First-principles data

TaO⁺ formation from gas-phase TaO2 (e⁻ + TaO2 → TaO⁺ + O + 2e⁻)
functional: ωB97M-V//ωB97X-D3(BJ)
remark: not checked against measurements
thermochemical threshold energy at 0 K: 14.58 eV

the gas-phase ion-pair formation e⁻ + Et2O → CH3CHOCH2CH3⁺ + H⁻ + e⁻, parent molecule: diethyl ether
functional: B2GP-PLYP-D3(BJ)//ωB97X-D3(BJ)
remark: not checked against measurements
thermochemical threshold energy at 0 K: 9.49 eV

gas-phase reaction e + TiCl3(NSi2H6) → TiCl3 + NSi2H6⁺ + 2e with rearrangement of the cation
functional: PBE0-D3(BJ)//ωB97X-D3(BJ)
remark: not checked against measurements
thermochemical threshold energy at 0 K: 9.52 eV

the gas-phase ion-pair formation e⁻ + tmeda → CH2NMe2⁺ + CH2NMe2⁻ + e⁻, parent molecule: tetramethylethylenediamine
functional: ωB97M-V//ωB97X-D3(BJ)
remark: not checked against measurements
thermochemical threshold energy at 0 K: 8.81 eV

gas-phase dissociative electron attachment e⁻ + Si(OtBu)2 → Si(OtBu)⁻ + OtBu
functional: r2SCAN-D4//ωB97X-D3(BJ)
remark: not checked against measurements
thermochemical threshold energy at 0 K: 3.96 eV

reaction MoCl(CO)2(g) + e⁻ → Mo(CO)2⁺(g) + Cl⁻(g) + e⁻
functional: PBE0-D3(BJ)//ωB97X-D3(BJ)
remark: not checked against measurements; a ground state's spin is unsure
thermochemical threshold energy at 0 K: 7.86 eV

reaction HfCl(NH2)2(g) + e⁻ → Hf(NH2)2⁺(g) + Cl⁻(g) + e⁻
functional: ωB97M-V//ωB97X-D3(BJ)
remark: not checked against measurements
thermochemical threshold energy at 0 K: 7.93 eV

the gas-phase dissociative ionization e⁻ + BEtCl → BCl + C2H5⁺ + 2 e⁻
functional: ωB97M-V//ωB97X-D3(BJ)
remark: not checked against measurements
thermochemical threshold energy at 0 K: 10.53 eV